First-principles data

HISS run on near-interface Cu_Ga plus H in an a-SiO₂/a-InGaZnO₄ stack, 2.8 angstroms inside the InGaZnO₄ (amorphous) from interface 1 (remark: one site in one model; the glass itself may hold the carrier; not checked against measurements) finished: (0/-1) charge transition level above the a-InGaZnO₄ VBM = 3.45 eV
r²SCAN run on O vacancy with added N near the amorphous Al₂O₃/amorphous InGaZnO₄ interface, 1.2 angstroms inside the Al₂O₃ (amorphous) from interface 1 (remark: one site in one model; the glass itself may hold the carrier; the passivant doesn't stay bonded at the defect; includes a wider rearrangement of the stack; an unsure charge correction; its depth differs with its charge; the same calculation in HSE06 missed its lab check) finished: (+5/+4) charge transition level above the a-InGaZnO₄ VBM = 0.33 eV